Compound; Symmetry; Case; Theory; Transition level ε(+/-) measured from the VBM [eV]; Transition level ε(+/-) measured down from the CBM [eV]
HILi2O; Pnma; Cl_O; HSE; 2.96; 2.49